gaseous GaCl(NMe2)2, name: chlorobis(dimethylamido)gallium / ωB97M-V without VV10//ωB97X-D3(BJ) / permanent electric dipole moment 2.51 D
Ni3Si [Pm-3m], (111) APB, rigid-body shift (1/2)[1-10] / PBEsol on r2SCAN geometries (remark: the same calculation in r2SCAN missed its lab check) / fault energy per unit area 552 mJ/m²